DFT results

| formula | symmetry | functional | lowest optical phonon at the zone centre (negative if imaginary) [cm⁻¹] |
|---|---|---|---|
| tetragonal Hg2Mg3S4Se | I-4m2, No. 119 | r2SCAN | 25.09 |
| tetragonal TaRu4Ge3 | I4/mmm, No. 139 | PET-OMat-S (machine-learned potential) | 105.2 |